DFT results

Task: estimate the rev-vdW-DF2 result for an adlayer of cod on Ru(0001) (1.59 nm² cell, cod: 1,5-cyclooctadiene) (remark: not checked against measurements; a forced packing, past saturation).
Answer: average chemisorption or physisorption energy per adsorbate at 3.8 per nm², negative if bound -1.21 eV and average chemisorption or physisorption energy per adsorbate at 4.4 per nm², negative if bound -0.34 eV

Q: What does optB88-vdW//rev-vdW-DF2 give for adsorbed C₆H₆ on the (321) surface of molybdenum (A = 1.67 nm²) (remark: not checked against measurements)?
A: The average chemisorption or physisorption energy per adsorbate at 0.6 per nm², negative if bound is -2.28 eV, the average chemisorption or physisorption energy per adsorbate at 1.2 per nm², negative if bound is -2.26 eV, the average chemisorption or physisorption energy per adsorbate at 1.8 per nm², negative if bound is -2.25 eV and the average chemisorption or physisorption energy per adsorbate at 2.4 per nm², negative if bound is -2.12 eV.